Calculations on near-interfacial V_O in an amorphous Al2O3/SiO2 bilayer, both layers amorphous (interface 2, depth 4.5 Å into a-SiO2, 2 silicon neighbors) with HSE (remark: one site in one model; a metastable level; this method missed its lab check) yield a transition level above valence band of amorphous Al2O3 (+1/0) of 2.93 eV, a transition level below conduction band of amorphous Al2O3 (+1/0) of 2.51 eV, a transition level above valence band of amorphous SiO2 (+1/0) of 3.42 eV and a transition level below conduction band of amorphous SiO2 (+1/0) of 4.05 eV.